Computed values

Compound  Case  Functional  Remark  E$_{t}$ − E$_{V}$ (0/-1, ML MoS$_{2}$) [eV]  (0/-1) charge transition level relative to the monolayer MoS$_{2}$ CBM, measured downward [eV]  (0/-1) charge transition level above the VBM of amorphous Al$_{2}$O$_{3}$ [eV]  Trap depth below the conduction band of amorphous Al$_{2}$O$_{3}$, 0/-1 transition [eV]
hydrogen interstitial (H_i) in the vicinity of the monolayer MoS$_{2}$/a-Al$_{2}$O$_{3}$ interface  5.7 Å from interface 2 in a-Al$_{2}$O$_{3}$, bonded to 1 O for q = +1 and to 2 Al for q = -1  HSE06+D3(BJ)  one site in one model; a metastable level; this method missed its lab check  0.33  1.79  1.20  4.24